DFT results

Q: What does ωB97M-V//r2SCAN+rVV10 give for the reaction RuCpEt(CO)2 → Ru(C5H5)Et(CO)* + CO (RuCpEt(CO)2 = dicarbonyl(cyclopentadienyl)(ethyl)ruthenium) at a full inhibitor layer of (dimethylamino)trimethylsilane (bound by SiMe3(NMe2) + H* → SiC3H9* + C2H7N; 0.7 per nm²) on methyl-functionalized amorphous SiO<sub>2</sub> (model of SiOCH) with 2.8 Si-CH<sub>3</sub>/nm² and 1.4 OH/nm² (surface cell area 1.45 nm²) (remark: not checked against measurements; an unconfirmed saddle; one patch of a glass that a learned potential made; the slab may have a lower form)?
A: The E<sub>TS</sub> relative to the separated reactants is 1.37 eV, the activation energy from the adsorbed state is 2.07 eV and the E<sub>TS</sub>(inhibited) − E<sub>TS</sub>(uninhibited), each at its best site is -0.02 eV.

Q: What does r2SCAN+rVV10 give for the reaction O-[C3H9Si]* + MoO2Cl2 → O-MoOCl2(O[C3H9Si])* at a full inhibitor layer of (dimethylamino)trimethylsilane (bound by SiMe3(NMe2) + H* → SiC3H9* + C2H7N; 2.7 per nm²) on amorphous Al2O3 with 7.2 OH per nm² (1.11 nm² cell) (remark: not checked against measurements; one patch of a glass that a learned potential made; the slab has a lower form)?
A: The E<sub>TS</sub> relative to the separated reactants is 0.46 eV, the activation energy from the adsorbed state is 1.10 eV and the reaction energy with the products still adsorbed, referenced to the separated reactants is -1.30 eV.

Task: estimate the r2SCAN+rVV10 result for the reaction Ru(PhEt)(Et-chd) → Ru(PhEt)* + Et-chd (Ru(PhEt)(Et-chd) = (1-ethyl-1,4-cyclohexadiene)(ethylbenzene)ruthenium) at a full inhibitor layer of acetylacetone (enol) (bound by Hacac + NH2* → C5H7O2* + NH3; 3.4 per nm²), less one molecule per cell, on a-Si<sub>3</sub>N<sub>4</sub> surface bearing 4.3 NH<sub>2</sub> groups and 4.3 NH groups per nm² (surface cell area 1.16 nm²) (remark: not checked against measurements; from a constrained structure, not a true saddle; its edge-sharing tetrahedra may be unusually reactive; one patch of a glass that a learned potential made; the slab has a lower form).
Answer: E<sub>TS</sub> relative to the separated reactants 0.16 eV, activation energy from the adsorbed state 1.01 eV and E<sub>TS</sub>(inhibited) − E<sub>TS</sub>(uninhibited), each at its best site -0.92 eV

Q: What does r2SCAN+rVV10 give for the reaction MoO2Cl2 → MoO2Cl* + Cl* at a full inhibitor layer of trimethoxy(propyl)silane (bound by Si(nPr)(OMe)3 → SiC6H15O3* + ½ H2; 1.8 per nm²), less one molecule per cell, on Pt(111) (clean surface) (surface cell area 1.67 nm²) (remark: not checked against measurements; an unconfirmed saddle)?
A: The E<sub>TS</sub> relative to the separated reactants is -2.19 eV and the E<sub>TS</sub>(inhibited) − E<sub>TS</sub>(uninhibited), each at its best site is -0.60 eV.